[transition-state theory on HSE06-D3(BJ)//r2SCAN+rVV10] methylated amorphous SiO2 (a model of SiOCH), with 2.8 Si-CH3 and 1.4 OH per nm², reaction O-H* + MoO2Cl2 → O-MoO2Cl* + HCl at a full inhibitor layer of butylphosphonic acid (bound by BuPO3H2 + OH* → PC4H10O3* + H2O; 0.7 per nm²), 1.45 nm² cell, gas at 10 Pa (remark: not checked against measurements; an unconfirmed saddle; one patch of a glass that a learned potential made; the separated products may be too high; the slab may have a lower form; with estimated vibrations): log10 of the net rate per site in s⁻¹ at 250 °C, for this reaction in the absence of competing ones = -6.1, log10 of the net rate per site in s⁻¹ at 400 °C, for this reaction in the absence of competing ones = -4.8, log10 of the net rate per site in s⁻¹ at 550 °C, for this reaction in the absence of competing ones = -4.0